Calculated properties

Task: estimate the DFT-HSE06 result for a zinc-for-nickel substitution in tetragonal Ir2CoNi in I4/mmm (1 in 8) (remark: doubtful).
Answer: net spin magnetisation per cell 42.53 Bohr magnetons

Q: What does SevenNet-l3i5 (machine-learned potential) give for a neutral He interstitial in La14AlSn in P4/mmm (32-atom cell, from the pure elements)?
A: The formation energy is -0.1 eV.

Q: What does MS1 give for monoclinic CsLiPbSe2 in C2/m (remark: doubtful: it includes the strain energy of another functional's geometry)?
A: The heat of formation is -1.0 eV/atom.

Task: estimate the vdW-DF3-opt1 result for monoclinic BaSrTl4O4 in P2/m (remark: doubtful).
Answer: direction-averaged hole mass mh (harmonic mean) 0.619 m₀

Task: estimate the DFT-PBEsol result for a chlorine-for-fluorine substitution in rhombohedral AlF3 (1 in 24).
Answer: substitution energy E_sub 3.8 eV

Task: estimate the DFT-r2SCAN result for a magnesium-for-indium substitution in trigonal CoPdAu2In in P3m1 (1 in 6).
Answer: density of states within about 0.4 eV of the Fermi energy 0.458 states/eV per atom, net spin magnetisation per cell 0.033 Bohr magnetons, maximum atom-resolved spin moment 2.145 Bohr magnetons and electron spin polarization in an energy window around EF 0.30 %

Task: estimate the DFT-PBEsol result for Ca2BiO4 in Fd-3m.
Answer: density of states within about 0.4 eV of the Fermi energy 0.346 states/eV per atom

Q: What does r2SCAN+D3(BJ) give for a 2D form of rhombohedral HfSeHBr in R3m (2 layers)?
A: The effective mass of electrons is 1.38 m₀.